Simulation summary

* non-crystalline In-Zn oxide of metal composition In:Zn = 1:1, O vacancy holding one H (charge 0; as H on metal; the missing O was bonded to 3 In; nearest metals In at 2.0 Å, In at 2.3 Å, Zn at 2.8 Å, In at 2.8 Å and Zn at 3.2 Å): HSE06 on r2SCAN geometries (remark: not checked against measurements; a learned potential made the glass; it may ionize in a larger cell; this form is never the stable one in HSE06) standard deviation σ of the entire In, Ga and H hyperfine pattern in ESR 330.5 mT, overall ESR hyperfine broadening from In, Ga and H nuclei (standard deviation σ, single dominant nucleus excluded) 12.4 mT, spin participation ratio (as a fraction of a cell of about 160 atoms) 0.044
* ruthenium substituted on a Ti site at the CSL interface between C54-type TiSi2(001) and Si-terminated 3C-SiC(111), one solute atom per 0.59 nm², matched at 3:7 surface cells, rotated by 10.7°, SiC strained by 1.6% and 1%, with a the shortest axis and c the longest: RPBE (remark: the same calculation in r2SCAN missed its lab check; an idealized interface, with no sites tried inside the SiC) change in ideal work of separation per segregant atom, Rice-Wang thermodynamic model, segregant on the TiSi2 fracture surface (negative if embrittling) 0.32 eV
* non-crystalline In-Zn oxide of metal composition In:Zn = 5:1, O atom (bonded to 3 In and 1 Zn; 3.62 Å from the defect) at interstitial H (charge -1; as a hydroxyl; nearest metals Zn at 2.5 Å, Zn at 2.6 Å, In at 2.7 Å, In at 2.7 Å and In at 2.8 Å): DFT (r2SCAN) (remark: such values missed their lab check; a learned potential made the glass; it may ionize in a larger cell; metals trap two of the electrons, and in HSE06 such forms are almost never as stable as charge +1; the sign means little, as η is near 1) oxygen-17 quadrupolar coupling C_Q -2.62 MHz, quadrupolar asymmetry parameter η_Q 0.96
* isolated Ag adatom on strained Rh(111) (in-plane ε_xx = ε_yy = −1.5%): DFT (PBEsol) (remark: the same calculation in r2SCAN+rVV10 missed its lab check on metal adatoms) energy of adsorption from the free atom (negative for stable adsorption) -2.761 eV
* antipolar o-Hf0.75Zr0.25O2 (Pbca) with 6.25% Ga cation substitution compensated by 1.56% vacancies on the O sublattice, stress-free, Hf23Zr7Ga2O63 SQS supercell, one configuration: HSE06 on r2SCAN+rVV10 geometries (remark: not checked against measurements) total energy difference with respect to the polar Pca2_1 polymorph 2.1 meV per formula unit
* rhombohedral AlLaO3, N(O)–N(O) center, most stable configuration of each charge state: DD-r2SCAN (remark: rough, as the host's stress is far from linear; the supercell may bias an open shell's anisotropy; not checked against measurements) minimum principal component of the elastic dipole tensor, charge state +3, Fermi level at the valence band maximum (positive for expansion) 15.5 eV, intermediate principal value of the elastic dipole tensor (positive = expansive) for charge state +3, Fermi level at the VBM 20.3 eV, highest principal component of the elastic dipole tensor, P_max (charge state +3, Fermi level at the valence band maximum, positive for expansion of the host) 21.1 eV
* amorphous Si3N4 with 4.3 F and 4.3 NH per nm², surface N atom (bonded to H and 2 Si, and to Al of the adsorbate; 0.8 Å below the adsorbate-free surface's top heavy atom) beside intact adsorbed AlMe3, coverage 0.86 per nm²: PBEsol ΔSCF on r2SCAN+rVV10 geometries (remark: its lab check passed, but had no case like this; one small patch, and a learned potential made the glass; the surface is metastable, as it has a lower form) E_B(N 1s) (adsorbate-free surface E_vac = 0, calibrated to one experimental line) 403.50 eV, ΔE_B(N 1s) relative to the substrate line 0.57 eV
* amorphous-state GaF3, reaction Ga* + 3 F* + Zn(C2H5)2(g) → Ga vacancy + GaF2(C2H5)(g) + ZnF(C2H5)(g) at a top Ga atom (originally bonded to 5 F), 1.39 nm² supercell: RPBE//r2SCAN+rVV10 (remark: r2SCAN+rVV10 missed its lab check on which materials etch; one site of one small amorphous model) overall reaction energy, normalized per atom removed 0.96 eV
* wurtzite InN (space group No. 186), point defect Mo(In), charge state +3: DFT (PBEsol) (remark: from a small supercell, whose images affect the defect strongly) nearest-neighbor Mo–N distance 1.87 Å, 2nd to 4th shortest Mo–N interatomic distance 1.89 Å
* a-In–Ga–Zn–O with cation ratio In:Ga:Zn = 2:2:1, O atom (of a hydroxyl; neighbours In at 2.32 Å (which has 6 O), In at 2.34 Å (5 O), In at 2.35 Å (6 O); H at 0.989 Å; 0.99 Å from the defect) at interstitial H (charge +1; as a hydroxyl; nearest metals In at 2.7 Å, Zn at 2.9 Å, In at 3.0 Å, Zn at 3.0 Å and In at 3.0 Å): LAK on r2SCAN geometries (remark: such values missed their lab check; a learned potential made the glass; includes a lasting rearrangement of the glass) oxygen-17 quadrupolar coupling C_Q -4.66 MHz, quadrupolar asymmetry parameter η_Q 0.40
* 4H-SiC(000-1), with one F on each top C atom, etch step (*Si)3CF + HF(g) → (*Si)2CHF + *SiF (HF breaking the C-Si back bond), 0.98 nm² cell: r2SCAN+rVV10 (remark: this method missed its lab check on barriers; on the hexagonally stacked one of this polytype's two terraces; other bonds change too) reaction barrier measured from the adsorbed initial state 2.83 eV, TS energy relative to isolated reactants 2.72 eV, reverse barrier 0.63 eV, overall reaction barrier, taken as the greatest climb from any state to one after it 2.83 eV
* the reaction Al(CH3)BrCl* → AlBrCl* + CH3* on Al-terminated D023-ZrAl3(110): RPBE//rev-vdW-DF2 (remark: this method puts whole depositions too far uphill) reaction energy E_rxn, non-interacting separate adsorbates 0.21 eV